When one H substituting for O in amorphous In-Ga-Sn oxide (In:Ga:Sn = 1:1:1) (mean value over the sites) is calculated with r2SCAN (remark: a learned potential made the glass; not checked against measurements; leaves out levels buried in the valence band, so may be too shallow; some of its traps are shallow in r2SCAN, and may ionise in a larger cell), the filled Kohn-Sham defect level relative to the conduction band minimum (charge -1) is -0.23 eV. When H interstitial in amorphous In-Si-Zn-O (In:Si:Zn = 3:1:2) (mean value over the sites) is calculated with HSE06 (relaxed in HSE06) (remark: a learned potential made the glass; not checked against measurements; leaves out levels buried in the valence band, so may be too shallow; some of its traps are shallow in r2SCAN, and may ionise in a larger cell), the filled Kohn-Sham defect level relative to the conduction band minimum (charge -1, as a hydroxyl beside two trapped electrons) is -1.07 eV. When H interstitial in an amorphous In-Al mixed oxide (In:Al = 2:1 by moles of metal) (mean value over the sites) is calculated with DD-PBE0 (remark: a learned potential made the glass; not checked against measurements; leaves out levels buried in the valence band, so may be too shallow; some of its traps are shallow in r2SCAN, and may ionise in a larger cell), the filled Kohn-Sham defect level relative to the conduction band minimum (charge -1, as a hydroxyl beside two trapped electrons) is -1.51 eV. We ran HSE06 (relaxed in HSE06) on an O vacancy in amorphous In-Sc oxide (In:Sc = 5:1) (mean over sites) (remark: a learned potential made the glass; probably too shallow; leaves out levels buried in the valence band, so may be too shallow) and found that its filled Kohn-Sham defect level relative to the conduction band minimum (charge 0) is -1.24 eV. When V_O in amorphous In-Ge-O (In:Ge = 5:1 at. ratio) (mean value over the sites) is calculated with HSE06 (relaxed in HSE06) (remark: a learned potential made the glass; probably too shallow; leaves out levels buried in the valence band, so may be too shallow; some of its traps are shallow in r2SCAN, and may ionise in a larger cell), the filled Kohn-Sham defect level relative to the conduction band minimum (charge 0) is -1.22 eV.